## Ge₃Se₂Te (No. 156), (10-12) slab
r²SCAN+rVV10 results
surface energy: 0.3 J/m^2

## Cu₂Y (No. 74), (121) slab
r2SCAN meta-GGA results
surface energy: 1.2 J/m^2

## As₄Be₂GeSi (No. 82), (114) slab
r2SCAN meta-GGA results
remark: may be polar
surface energy: 1.1 J/m^2

## AgAlHg₂Te₄ (No. 82), (105) slab
r2SCAN meta-GGA results
remark: perhaps lowered by a distortion
surface energy: 0.3 J/m^2